[HSE06 ΔSCF on r2SCAN+rVV10 geometries] α-cristobalite SiO2 (101) with silanol number αOH = 4.9 nm⁻² (single silanols), C atom (in C3H10HfNO2; bonded to 3 H and C) of the adsorbed product of the step O-Hf(NEtMe)2(OH)* + H2O → O-Hf(NEtMe)(OH)2* + HNEtMe (earlier: Hf(NEtMe)4 binds at O-H and loses NEtMe as HNEtMe, then H2O replaces the grafted group's NEtMe with OH, releasing HNEtMe), coverage = 0.61/nm2 (remark: not checked against measurements; the product may have lower forms): C 1s BE shift referenced to C attached to 3 H and one C in TEMAHf vapor = 0.20 eV